First-principles data

| Crystal | Case | Method | Remark | Δz above the uppermost heavy atom of the adsorbate-free surface [Å] |
|---|---|---|---|---|
| fluorinated monoclinic HfO2(-111), with 18.3 F per nm² | C atom (bonded to O and Co; C-O 1.17 Å, C-Co 1.72 Å) of intact adsorbed dicobalt hexacarbonyl tert-butylacetylene, coverage 0.76 per nm² | r2SCAN+rVV10 | the surface is metastable, as it has a lower form; a bond of the surface opens | 1.0 |
| β-Si₃N₄ (0001) surface holding 6.0 F atoms and 6.0 NH species per nm² | Cl atom (bonded to Ta; Cl-Ta 2.24 Å) of intact adsorbed TaCl5, adsorbate coverage of 0.67 per nm² | r2SCAN+rVV10 | - | 4.6 |
| pristine InAs(110) | Cl atom (in Cl3Hf; bonded to Hf; Cl-Hf 2.29 Å) of the adsorbed product of the step HfCl4 → HfCl3* + Cl*, adsorbate coverage of 0.64 per nm² | r2SCAN+rVV10 | the product may have lower forms | 3.5 |
| 0.25 ML O(fcc)/Ir(111)-(2×2) | Cl atom (bonded to Nb; Cl-Nb 2.28 Å; one of 2 alike) of intact adsorbed NbCl5, adsorbate coverage of 0.98 per nm² | r2SCAN+rVV10 | partly dissociated, with a bond stretched by over 18%; at best metastable, as a reacted form is lower; a bond of the surface opens | 3.2 |
| Si(100)-(2×1) with every dimer capped by one NH₂ and one H, the NH₂ groups aligned on one side of the row | Cl atom (bonded to Si; Cl-Si 2.13 Å) of intact adsorbed SiCl4, adsorbate coverage of 0.85 per nm² | r2SCAN+rVV10 | - | 2.9 |
| bare monoclinic ZrO2(-111) | Cl atom (bonded to Si; Cl-Si 2.21 Å) of intact adsorbed Si2Cl6, coverage 0.75 per nm² | r2SCAN+rVV10 | at best metastable, as a reacted form is lower | 3.9 |
| pristine GaAs(110) | Xe atom (no bond to the surface) of reacted XeF2 (split into Xe (with no bond to the surface), F (on Ga) and F (on As)), adsorbate coverage of 0.74 per nm² | r2SCAN+rVV10 | other products may be lower | 2.3 |